First-principles data

When Na on Be's site in wurtzite BeO (P63mc) is calculated with HSE (remark: a lower state may be missing; a further charge may be stable; not checked against measurements), the most positive thermodynamically stable charge state is 1 e and the lowest stable charge state is -1 e. When Zr on Al's site in InAlP2 (P-4m2) is calculated with DD-RSH-CAM (remark: this method missed its lab check), the most positive thermodynamically stable charge state is 1 e and the lowest stable charge state is -1 e. We ran r2SCAN with HSE06 band edges on Ca on Y's site in cubic Y2O3 (Ia-3) (on the 8a site with 6 O neighbours at a mean 2.28 Å) (remark: this method missed its lab check) and found that its most positive thermodynamically stable charge state is 1 e. We ran DD-RSH-CAM on an I-for-Se substitution (I_Se) in 2H-MoSe2 (remark: this method missed its lab check) and found that its most positive thermodynamically stable charge state is 1 e. We ran DD-RSH-CAM on Cd on Al's site in YAG (Y3Al5O12) (Ia-3d) (on the 16a site with 6 O neighbours at a mean 1.92 Å) (remark: a lower state may be missing; a further charge may be stable; this method missed its lab check) and found that its most positive thermodynamically stable charge state is 1 e and its lowest stable charge state is -1 e. When a Ca-for-Ga substitution (Ca_Ga) in GaAl7N8 (No. 8) (ordered phase of the alloy) is calculated with HSE (remark: a lower state may be missing; a further charge may be stable; not checked against measurements), the most positive thermodynamically stable charge state is 1 e and the lowest stable charge state is -1 e. When Er on Zn's site in MgZn3Se4 (P-43m) (an ordered alloy) is calculated with DD-RSH-CAM (remark: this method missed its lab check), the most positive thermodynamically stable charge state is 1 e and the lowest stable charge state is 0.00 e. When an Ir-for-Zn substitution (Ir_Zn) in Zn4SeS3 (No. 215) (ordered phase of the alloy) is calculated with DD-RSH-CAM, the most positive thermodynamically stable charge state is 2 e. We ran DD-RSH-CAM on interstitial Cr (Cr_i) in MgZn7Se8 (No. 216) (ordered phase of the alloy) (remark: a lower state may be missing; a further charge may be stable; this method missed its lab check) and found that its most positive thermodynamically stable charge state is 2 e and its lowest stable charge state is 0.00 e. When a Bi-for-Zn substitution (Bi_Zn) in ZnTe (No. 216) is calculated with DD-RSH-CAM (remark: a further charge may be stable), the most positive thermodynamically stable charge state is 1 e. We ran HSE on interstitial W (W_i) in Bi3SbTe6 (No. 166) (ordered phase of the alloy) (remark: a lower state may be missing; this method missed its lab check) and found that its most positive thermodynamically stable charge state is 3 e and its lowest stable charge state is 0.00 e. We ran HSE on a P-for-Al substitution (P_Al) in InAl3As4 (No. 215) (ordered phase of the alloy) and found that its most positive thermodynamically stable charge state is 2 e. We ran r2SCAN+rVV10 with HSE06 band edges on interstitial Fe (Fe_i) in 1T-HfS2 (No. 164) (remark: a lower state may be missing; a further charge may be stable; a charge may not be stable) and found that its most positive thermodynamically stable charge state is 3 e. We ran DD-RSH-CAM on a Pt-for-Si substitution (Pt_Si) in Si2CN4 (No. 41) (remark: a charge may not be stable; the carriers may be the host's own) and found that its most positive thermodynamically stable charge state is 2 e. We ran r2SCAN with HSE06 band edges on C on Al's site in Ga7AlAs8 (F-43m) (an ordered alloy) (remark: this method missed its lab check) and found that its most positive thermodynamically stable charge state is 1 e and its lowest stable charge state is -1 e. When a Gd-for-Zr substitution (Gd_Zr) in baddeleyite (ZrO2) is calculated with r2SCAN with HSE06 band edges (remark: a further charge may be stable; this method missed its lab check), the most positive thermodynamically stable charge state is 1 e and the lowest stable charge state is -1 e. We ran HSE on Ce on Hf's site in HfSiO4 (I41/amd) (remark: a further charge may be stable; not checked against measurements) and found that its most positive thermodynamically stable charge state is 0.00 e and its lowest stable charge state is -1 e. We ran r2SCAN with HSE06 band edges on interstitial Mn (Mn_i) in GaAl3P4 (No. 215) (ordered phase of the alloy) (remark: a lower state may be missing) and found that its most positive thermodynamically stable charge state is 2 e and its lowest stable charge state is 0.00 e. When Pt on Mg's site in MgZnSe2 (P-4m2) (an ordered alloy) is calculated with DD-RSH-CAM (remark: a charge may not be stable), the most positive thermodynamically stable charge state is 2 e. When vanadium (V, which isn't a vacancy) on Ta's site in Ta3N5 (Cmcm) (on the 8f site with 6 N neighbours at a mean 2.09 Å) is calculated with DD-RSH-CAM (remark: this method missed its lab check), the most positive thermodynamically stable charge state is 4 e and the lowest stable charge state is -2 e. We ran DD-RSH-CAM on a Ba-for-Al substitution (Ba_Al) in Al7BN8 (No. 8) (ordered alloy, Wyckoff position 4b, coordinated by 4 N at an average distance of 1.90 Å) (remark: a lower state may be missing; this method missed its lab check) and found that its most positive thermodynamically stable charge state is 3 e and its lowest stable charge state is -1 e. When a Sr-for-Al substitution (Sr_Al) in zinc-blende AlSb is calculated with r2SCAN+rVV10 with HSE06 band edges (remark: this method missed its lab check), the most positive thermodynamically stable charge state is 1 e and the lowest stable charge state is -1 e. We ran DD-RSH-CAM on a Te-for-S substitution (Te_S) in wurtzite CdS (No. 186) (remark: a further charge may be stable) and found that its most positive thermodynamically stable charge state is 2 e and its lowest stable charge state is 0.00 e. When Sc on Mg's site in MgAl2O4 spinel (Fd-3m) is calculated with r2SCAN with HSE06 band edges (remark: a further charge may be stable; this method missed its lab check), the most positive thermodynamically stable charge state is 1 e and the lowest stable charge state is 0.00 e. We ran HSE on Br on O's site in α-Al2O3 (R-3c) (remark: a further charge may be stable; a lower state may be missing; the carriers may be the host's own; a charge may not be stable; this method missed its lab check) and found that its most positive thermodynamically stable charge state is 3 e. When interstitial Co (Co_i) in gamma-InSe is calculated with DD-RSH-CAM (remark: a lower state may be missing; a further charge may be stable; this method missed its lab check), the most positive thermodynamically stable charge state is 2 e and the lowest stable charge state is 0.00 e. When Fe on Ti's site in rutile TiO2 (P42/mnm) is calculated with r2SCAN with HSE06 band edges (remark: a further charge may be stable; a charge may not be stable; this method missed its lab check), the most positive thermodynamically stable charge state is 3 e. When a Ta-for-Si substitution (Ta_Si) in zircon (ZrSiO4) is calculated with DD-RSH-CAM (remark: a further charge may be stable; this method missed its lab check), the most positive thermodynamically stable charge state is 1 e. When a Ge-for-S substitution (Ge_S) in galena (PbS) (No. 225) is calculated with DD-RSH-CAM (remark: a further charge may be stable; this method missed its lab check), the most positive thermodynamically stable charge state is 0.00 e. When an adatom of Re on free-standing monolayer 2H-WS2 is calculated with dielectric-dependent range-separated hybrid r2SCAN, the maximum stable defect charge q_max is 1 e and the most negative stable charge state is -1 e. We ran HSE on a Gd-for-Hf substitution (Gd_Hf) in tetragonal HfO2 (remark: not checked against measurements) and found that its most positive thermodynamically stable charge state is 1 e and its lowest stable charge state is -1 e. When interstitial Ta (Ta_i) in cristobalite-like GeSe2 (No. 122) is calculated with DD-RSH-CAM (remark: a lower state may be missing; a further charge may be stable; this method missed its lab check), the most positive thermodynamically stable charge state is 3 e.